Simulation summary

Compound; Space group; System; Theory; Remark; Result
zincblende gallium antimonide (110); -; film thickness 6.5 Å; LAK; doubtful: it includes the strain energy of another functional's geometry; γ_surf 0.56 J/m2
tetragonal CaSn3Se2S2; P4/mmm, No. 123; -; vdW-DF-C09; -; bulk modulus 59 GPa
orthorhombic AuGa (001); Pnma, No. 62; film thickness 9.5 Å; rVV10; -; workfunction 4.43 eV
tetragonal Sn3GeO8; I-42m, No. 121; -; GGA-PBEsol; -; atomic volume 10.9 Å³/atom
rhombohedral Ti2CN; R-3m, No. 166; neutral nitrogen vacancy, 28-atom cell, chemical potentials of the pure elements; PET-OMAD-S (machine-learned potential); -; formation energy 3.19 eV
monoclinic Bi2Sb2Se3Te3; Cm, No. 8; free-standing 2D crystal, number of layers: 3; PBE+D3(BJ); -; cleavage energy Ecl 0.43 J/m2
monoclinic Ge2SiC; Cm, No. 8; substitutional gallium on the germanium site (next to 3 C and 1 Ge), doped with 12.5% gallium; GGA-PBE; -; density of states N(E) averaged over approximately EF ± 0.4 eV 0.145 states/eV per atom
B2 RuGa; -; -; GGA-PBE; -; density of states N(E) averaged over approximately EF ± 0.4 eV 0.809 states/eV per atom
orthorhombic WMo3O12; Amm2, No. 38; free-standing 2D crystal, number of layers: 2; rev-vdW-DF2; -; cleavage energy Ecl 0.28 J/m2
tetragonal WReO6; P4/mbm, No. 127; -; GGA-PBEsol; -; "a-axis length 5.336 angstrom; cell length c 7.576 angstrom"
columbite-type tin dioxide (001); -; film thickness 5.3 Å; CHGNet 0.3.0 (machine-learned potential); -; γ_surf 0.97 J/m2
ScZnSi; P-6m2; Ti substituting for Sc, 25% Ti; r2SCAN+D3(BJ)-ATM; -; density of states N(E) averaged over approximately EF ± 0.4 eV 0.384 states/eV per atom